Calculated properties

r2SCAN+rVV10 shifted to the HSE06 gap gives Na2CaMgBi2 [Pmc21] a refractive index at 589 nm (along a) of 4.15, a refractive index at 589 nm (along b) of 4.16 and a refractive index at 589 nm (along c) of 4.36. r2SCAN+U shifted to the HSE06 gap predicts that Na3NiPd3O8 [C2/m] has a refractive index at 589 nm (nearly perpendicular to the ab plane) of 2.35, a refractive index at 589 nm (along b) of 2.83 and a refractive index at 589 nm (at 6° from a) of 3.18. r2SCAN shifted to the HSE06 gap gives trigonal Ba$_4$LaNb$_3$O$_{15}$Ti [P3m1, trigonal] a refractive index at 589 nm (across c) of 2.26 and a refractive index at 589 nm (along c) of 2.16. r2SCAN shifted to the HSE06 gap gives monoclinic AgB$_3$BaS$_6$ [Cc, monoclinic] a refractive index at 589 nm (at 14° from c) of 1.95, a refractive index at 589 nm (along b) of 2.38 and a refractive index at 589 nm (at 14° from a) of 2.41.